DFT results

crystal; space group; case; method; result
EuTiO3Cl; C2/m; at 600 K; r²SCAN; "a-axis lattice thermal conductivity 2.1 W m⁻¹ K⁻¹; κph ∥ b 2.9 W m⁻¹ K⁻¹; κL,c 1.2 W m⁻¹ K⁻¹"
FeNa3S3; P2_1/c, No. 14; at T = 300 K; r²SCAN; "lattice contribution to the thermal conductivity 0.89 W m⁻¹ K⁻¹; lattice thermal conductivity without isotope scattering 0.89 W m⁻¹ K⁻¹; lattice thermal conductivity at a grain size of 100 nm 0.80 W m⁻¹ K⁻¹; lattice thermal diffusivity 0.50 mm²/s; isochoric heat capacity per unit volume 1.76 MJ/(m³ K); heat-capacity-weighted anharmonic phonon linewidth as a percentage of frequency 4.7"
Cs2P2Se6; Immm, No. 71; at T = 300 K; r²SCAN+rVV10; "a-axis lattice thermal conductivity 0.85 W m⁻¹ K⁻¹; κph ∥ b 0.37 W m⁻¹ K⁻¹; κL,c 0.57 W m⁻¹ K⁻¹"
SbAsTe3; Pnma; at 300 K; r²SCAN+rVV10; "lattice contribution to the thermal conductivity 0.82 W m⁻¹ K⁻¹; lattice thermal conductivity without isotope scattering 0.82 W m⁻¹ K⁻¹; lattice thermal conductivity at a grain size of 100 nm 0.67 W m⁻¹ K⁻¹; lattice thermal diffusivity 0.64 mm²/s; isochoric heat capacity per unit volume 1.28 MJ/(m³ K); heat-capacity-weighted anharmonic phonon linewidth as a percentage of frequency 4.1"